Compound & Space group & Theory & Paramagnetic DMFT band gap [eV] & Mass enhancement m*/m from DFT+DMFT & Coefficient of the T-linear electronic heat capacity per formula unit in DMFT [mJ/(mol K²)] & DMFT instantaneous local magnetic moment [μ_B] & Long-time μ$_{loc}$ (DMFT) [μ_B] \\
\hline
Ti$_3$NbAl$_2$ & P-3m1 & r2SCAN+DMFT at 600 K with a fixed double counting, paramagnetic & 0.0 & 1.17 & 17.1 & 1.707 & 0.21 \\